According to DFT-r2SCAN, an O atom (bonded to 1 In and 2 Ga; 3.94 Å from the defect) at an O vacancy (charge 0; the missing O was bonded to 1 In, 1 Ga and 1 Zn; nearest metals Ga at 1.5 Å, In at 1.9 Å, Zn at 3.0 Å, Zn at 3.4 Å and Zn at 3.7 Å) in amorphous InGaZnO4 of low density (5.24 g/cm³) (remark: not checked against measurements; a learned potential made the glass; with the core hole its sign may differ) has an O 1s XPS binding energy shift (initial-state approximation) referenced to the mean of all O sites in the defect-free film of 0.01 eV and an initial-state O 1s core-level shift (CLS) from the same atom's binding energy in the pristine structure of -0.09 eV.